Simulation summary

When In3Al2P5 (C2/m) (+2.4% biaxial strain in the (001) plane) is calculated with r²SCAN, the lattice constant a is 12.84 Å, the lattice parameter b is 3.833 Å, the c lattice constant is 9.172 Å, the ρ is 4.726 g/cm3, the mean nearest-neighbor separation is 2.613 Å and the shortest Al nearest-neighbour distance is 2.556 Å.
We ran optB88-vdW on Hf2ZrTiO8 (C2/m) (+1% biaxial strain in the (001) plane) and found that its computed E$_{gap}$ is 2.48 eV.